crystal, space group, method, mean distance from Ge to its 9 nearest neighbours [Å], mean distance from Si to its 9 nearest neighbours [Å]
monoclinic Hf4Ta2Nb2Si3Ge, C2, r2SCAN meta-GGA, 2.772, 2.757
monoclinic Hf4Ta2Nb2SiGe3, C2, r2SCAN meta-GGA, 2.779, 2.763